{"formula": "Ag2Au", "sg": "I4/mmm", "case": "+1% biaxial strain in the (001) plane", "xc": "DFT-r2SCAN", "lowest optical phonon at the zone centre (negative if imaginary) [cm⁻¹]": 81.06}
{"formula": "KTaF6", "sg": "#166", "xc": "DFT-r2SCAN", "remark": "doubtful: two programs disagree under PBEsol", "lowest optical phonon at the zone centre (negative if imaginary) [cm⁻¹]": -47.10}
{"formula": "SO2", "sg": "#19", "case": "+1.5% shear strain between [001] and [010]", "xc": "PET-MAD-S 1.6+D3(BJ) (machine-learned potential)", "lowest optical phonon at the zone centre (negative if imaginary) [cm⁻¹]": 50.89}
{"formula": "V2Al", "sg": "#139", "xc": "MACE-MPA-0 (machine-learned potential)", "lowest optical phonon at the zone centre (negative if imaginary) [cm⁻¹]": 241.3}
{"formula": "ReInAl2", "sg": "#139", "case": "on the lattice of MnInAl2", "xc": "SevenNet-0 (machine-learned potential)", "lowest optical phonon at the zone centre (negative if imaginary) [cm⁻¹]": 63.19}
{"formula": "Ta2Ti2GeSi", "sg": "#99", "case": "+2.25% shear strain between [110] and [001]", "xc": "DFT-r2SCAN", "lowest optical phonon at the zone centre (negative if imaginary) [cm⁻¹]": 76.75}
{"formula": "MgCd3SSe3", "sg": "#160", "case": "+2% biaxial strain in the (0001) plane, other dimensions held", "xc": "DFT-PBEsol", "lowest optical phonon at the zone centre (negative if imaginary) [cm⁻¹]": 30.73}
{"formula": "Hf3S4Se2", "sg": "#156", "xc": "rVV10", "lowest optical phonon at the zone centre (negative if imaginary) [cm⁻¹]": 18.79}
{"formula": "CsCl-type PdCu", "case": "-1% biaxial strain in the (111) plane", "xc": "DFT-HSE06", "lowest optical phonon at the zone centre (negative if imaginary) [cm⁻¹]": 203.5}
{"formula": "Sr2PdLiN", "sg": "#123", "xc": "PET-MAD-S 1.6 (machine-learned potential)", "lowest optical phonon at the zone centre (negative if imaginary) [cm⁻¹]": 62.95}
{"formula": "GeSb2S2Te2", "sg": "#160", "case": "+1.2% shear strain between [11-20] and [0001]", "xc": "rVV10", "lowest optical phonon at the zone centre (negative if imaginary) [cm⁻¹]": 25.62}
{"formula": "Mn3Si", "sg": "Fm-3m", "xc": "HISS", "remark": "doubtful", "lowest optical phonon at the zone centre (negative if imaginary) [cm⁻¹]": 169.7}
{"formula": "BaY2S2Se2", "sg": "#66", "case": "on the lattice of BaIn2S2Se2", "xc": "DFT-PBEsol", "lowest optical phonon at the zone centre (negative if imaginary) [cm⁻¹]": -57.03, "mean electronic relative permittivity": 5.968, "long-wavelength refractive index (mean over directions)": 2.443}
{"formula": "Bi2Se3", "sg": "P21/m", "xc": "DFT-PBEsol", "lowest optical phonon at the zone centre (negative if imaginary) [cm⁻¹]": 35.96}
{"formula": "MgBe5S2Te4", "sg": "P3m1", "case": "+3% uniaxial strain along [0001]", "xc": "DFT-HSE06", "lowest optical phonon at the zone centre (negative if imaginary) [cm⁻¹]": 34.89}
{"formula": "ordered Hg0.75Cd0.25Te", "sg": "#215", "xc": "DFT-r2SCAN", "lowest optical phonon at the zone centre (negative if imaginary) [cm⁻¹]": 14.95, "mean lattice thermal conductivity at 300 K [W/(m K)]": 0.882}